{"compound": "C4H10F4PbS2", "space_group": "P21/c", "method": "DFT (LDA)", "remark": "doubtful", "orientationally averaged effective hole mass (harmonic average) [mₑ]": 5.271}
{"compound": "Sr6N2BiAs", "space_group": "Fm-3m", "method": "mBJ", "orientationally averaged effective hole mass (harmonic average) [mₑ]": 0.321}
{"compound": "SnHBr3", "space_group": "P63", "method": "DFT (LDA)", "orientationally averaged effective hole mass (harmonic average) [mₑ]": 2.511}
{"compound": "In4GaP5", "space_group": "I-4", "method": "DFT-PBEsol", "orientationally averaged effective hole mass (harmonic average) [mₑ]": 0.137, "shear modulus (VRH average) [GPa]": 35.50, "polycrystalline Young's modulus (Hill) [GPa]": 91.10, "C11 [GPa]": 109.5, "C12 [GPa]": 45.81}
{"compound": "TiZnH6", "space_group": "Fm-3m", "method": "TASK", "remark": "doubtful", "orientationally averaged effective hole mass (harmonic average) [mₑ]": 0.370}
{"compound": "Mn2CaO8", "space_group": "P-3m1", "method": "HLE17", "remark": "doubtful", "orientationally averaged effective hole mass (harmonic average) [mₑ]": 3.755}
{"compound": "strontium peroxide", "space_group": "I4/mmm", "system": "under 9 GPa", "method": "DFT (LDA)", "orientationally averaged effective hole mass (harmonic average) [mₑ]": 2.206}
{"compound": "h-BN", "space_group": "P63/mmc", "system": "-4.5% biaxial strain in the (0001) plane", "method": "rev-vdW-DF2", "remark": "doubtful", "orientationally averaged effective hole mass (harmonic average) [mₑ]": 0.924}